Computed values

wurtzite AlN in P6₃mc, No. 186, defect pair of a beryllium-for-aluminum substitution and a hafnium-for-aluminum substitution, charge -1, spin 1/2, about C1 symmetry, nucleus: Al with 4 N at 1.87 to 1.90 Å, 3.35 Å from the atom with the most spin by DD-PBE0 on HSE06 geometries -> ²⁷Al quadrupolar coupling constant 2.51 MHz, integrated spin magnetization in the atom's Voronoi volume 0.013 electrons
θ-Al₂O₃ in C2/m, No. 12, defect pair of a hafnium-for-aluminum substitution and hydrogen at an interstitial site, charge +1, spin 1/2, on the Al site with 6 O at a mean 1.93 Å, about Cs symmetry, nucleus: Al with 6 O at 1.88 to 2.00 Å, 4.75 Å from the atom with the most spin by r2SCAN on HSE06 geometries (remark: this charge is never the stable one) -> ²⁷Al quadrupolar coupling constant 3.38 MHz, integrated spin magnetization in the atom's Voronoi volume 0.006 electrons